Computed values

Co3TeI7 (space group P1, #1)
functional: r²SCAN+U+rVV10
formation energy from the elements: -0.1 eV/atom

Ti3IrTe6 (space group R-3, #148)
functional: r2SCAN
formation energy from the elements: -0.7 eV/atom